Simulation summary

* YScInN3 (Imm2), (010) surface, 9.5 Å film: MACE-MPA-0 (machine-learned potential) surface energy 0.97 J/m2
* CuAl₄, (001) film, thickness ≈ 12 Å, indexed as {311} in the underlying cubic cell, In substituted for the outermost Al: PBE+D3(BJ) density of states within about 0.2 eV of the Fermi level 0.447 states/eV per atom